Calculated properties

bare α-Al2O3(0001), Cl atom (bonded to Al of the surface) of reacted SnCl4 (split into Cl3Sn (on Al and O) and Cl (on Al)), coverage 0.73 per nm² / r2SCAN+rVV10 (remark: other products may be lower) / interatomic distance of the Cl-Al bond (adsorbate to substrate): 2.14 Å / height h above the top non-H atom of the adsorbate-free slab: 2.6 Å